Compound	Case	Theory	Remark	Isotropic P-31 hyperfine coupling of the atom with the most spin (charge state +1) [MHz]
P_Si–H complex near the interface between SiO2 and the polar faces of 4H-SiC	at a depth of 3.2 Å in 4H-SiC, measured from interface 1 between its Si face (0001) and SiO2	HSE06	one site in one model; this method missed its lab check	790.5